compound & space group & case & theory & remark & result \\
\hline
orthorhombic BiVO4 & - & - & PBE & - & calculated largest gap near E_F 2.503 eV; calculated energy separation between the highest filled and lowest empty states 2.503 eV \\
NbMo(110) & No. 221 & 13.7 Å film & PBEsol & doubtful: it includes the strain energy of another functional's geometry & surface formation energy 2.89 J m⁻² \\
chalcopyrite ZnSnAs2(110) & - & 8.3 Å film & WC & - & electron affinity χ 4.43 eV \\
HfTiSe4 & No. 12 & 2D sheet, 2 layers & PBE & doubtful & electronic density of states near the Fermi level (within about 0.2 eV) 0.169 states/eV per atom \\
PbCl2(110) & No. 225 & 12.2 Å film & PBEsol & - & ionization energy 6.52 eV \\
ThNi2B2C & No. 139 & nickel-site copper, 1 in 10 & r2SCAN & - & energy of substitution 0.73 eV \\
TiHfCN & No. 160 & - & AM05 & - & electronic density of states near the Fermi level (within about 0.4 eV) 0.295 states/eV per atom \\
HfTi3N4 & No. 166 & - & RPBE & - & electronic density of states near the Fermi level (within about 0.4 eV) 0.381 states/eV per atom \\
In3GaSe4 & No. 6 & - & PBE+D3(BJ) & - & mean layer spacing 8.218 angstrom \\
CuPt-ordered GaAlAs2 & R3m & Si substituting for Ga, 1 in 7 & PBEsol & - & unit-cell parameter a 4.013 angstrom; length of lattice vector c 19.64 angstrom; mean dopant–neighbour distance over the 4 closest atoms 2.404 angstrom; change in cell volume per atom -0.025 % \\
ZrPt2Se2S4 & - & 2D sheet & r2SCAN & - & electron affinity χ 4.79 eV \\
W3MoSi8 & No. 10 & neutral tungsten-on-silicon antisite defect (site 3 of 4), 24-atom cell, from the pure elements & PBEsol & - & E_form 4.01 eV \\